Computed values

Task: estimate the MACE-MPA-0 (machine-learned potential) result for a (100) slab of HgCd2SeTe2 [I-4m2, #119] (film thickness 6.9 Å).
Answer: specific surface energy 0.17 J m⁻²

Q: What does PBEsol give for a (10-10) slab of titanium [P6/mmm, #191] (film thickness 6.6 Å) (remark: doubtful: it includes the strain energy of another functional's geometry)?
A: The specific surface energy is 2.63 J m⁻².
When Ti (phase not stated) is measured, the mean surface energy is 1.7 J/m² (high temperature, printed temperature unit doubtful).

Q: What does PBE give for the (110) surface of chalcopyrite InGaP2 [I-42d] (4.0 Å film) (remark: doubtful: it includes the strain energy of another functional's geometry)?
A: The specific surface energy is 0.51 J m⁻².

Q: What does PBE give for a (110) slab of FeCoNiAl [P4mm, #99] (film thickness 8.1 Å) (remark: doubtful: it includes the strain energy of another functional's geometry)?
A: The specific surface energy is 1.68 J m⁻².

Task: estimate the r2SCAN+rVV10 result for a (10-10) slab of TiNi2Al3 [P-3m1, #164] (film thickness 4.8 Å) (remark: doubtful: it includes the strain energy of another functional's geometry).
Answer: specific surface energy 1.76 J m⁻²

Task: estimate the r²SCAN result for the (111) surface of Cu2O [Pn-3m] (12.2 Å film).
Answer: specific surface energy 0.98 J m⁻²

Q: What does PBE give for the (11-20) surface of ScHgGaO4 [R3m] (8.3 Å film) (remark: doubtful: it includes the strain energy of another functional's geometry)?
A: The specific surface energy is 0.79 J m⁻².

Q: What does PBE give for a (11-20) slab of YAgF4 [R-3m, #166] (film thickness 6.0 Å)?
A: The specific surface energy is 0.32 J m⁻².

Q: What does WC give for a (10-10) slab of manganese bismuth [P63/mmc, #194] (film thickness 14.9 Å)?
A: The specific surface energy is 0.90 J m⁻².

Task: estimate the PBE result for the (010) surface of In2Sb2SeTe5 [Cm] (6.4 Å film).
Answer: specific surface energy 0.23 J m⁻²

Task: estimate the SevenNet-0 (machine-learned potential) result for a (010) slab of lutetium tantalate [Pc, #7] (film thickness 5.1 Å).
Answer: specific surface energy 0.75 J m⁻²

Task: estimate the PBEsol result for the (100) surface of InGa2P3 [I-4m2] (7.9 Å film).
Answer: specific surface energy 0.77 J m⁻²

Task: estimate the PET-OMat-S (machine-learned potential) result for a (11-20) slab of AuCuSnBi [P3m1, #156] (film thickness 4.4 Å).
Answer: specific surface energy 0.47 J m⁻²

Q: What does EAM (force field) give for the (111) surface of Zr3Al [Pm-3m] (7.5 Å film)?
A: The specific surface energy is 1.19 J m⁻².

Q: What does PBE+D3(BJ) give for a (010) slab of cotunnite-type barium chloride (film thickness 9.3 Å) (remark: doubtful: it includes the strain energy of another functional's geometry)?
A: The specific surface energy is 0.39 J m⁻².

Q: What does r²SCAN give for a (11-20) slab of LiGaAsI [R3m, #160] (film thickness 6.2 Å) (remark: doubtful: it includes the strain energy of another functional's geometry)?
A: The specific surface energy is 0.44 J m⁻².